Computed values

- Fe on top of β-Ga₂O₃(100): r2SCAN energy per unit interface area 1.44 J m⁻²
- CrSi on top of 3C-SiC(110): r2SCAN energy per unit interface area 2.07 J m⁻²
- Zr₅Pb₃ on top of AlN(0001̄): r2SCAN energy per unit interface area 1.58 J m⁻²
- YPt2 on InGaAs2(110): r2SCAN energy per unit interface area 0.26 J m⁻²
- Ho on top of AlN(0001): r2SCAN energy per unit interface area 0.07 J m⁻²
- NbN on SiGe(110): r2SCAN energy per unit interface area 1.22 J m⁻²